First-principles data

HgCd2MgTe4 (space group No. 8) by SevenNet-l3i5+D3(BJ) (machine-learned potential) => mean atomic volume 34.5 Å³/atom
Ga5NP2As2 (space group No. 160) by PET-MAD-S 1.6 (machine-learned potential) => lowest zone-center optical phonon frequency (negative if imaginary) 52.97 cm^-1